Calculated properties

SbTeSe3 (space group P21/m) by PET-OMat-S (machine-learned potential) (remark: doubtful: it relaxed to a cell whose proportions differ from the given one's by over 8%) => lowest ω_opt(Γ) (< 0 if imaginary) -39.19 cm^-1
Pt7Ge3Si (space group P-6m2) by SevenNet-l3i5 (machine-learned potential) => lowest ω_opt(Γ) (< 0 if imaginary) -41.85 cm^-1
Ti3Pd3GeSi2 (space group Imm2) by SevenNet-0 (machine-learned potential) => lowest ω_opt(Γ) (< 0 if imaginary) 49.53 cm^-1
Sc4SnTe3 (space group Pm-3m) by MACE-MPA-0 (machine-learned potential) => lowest ω_opt(Γ) (< 0 if imaginary) 35.52 cm^-1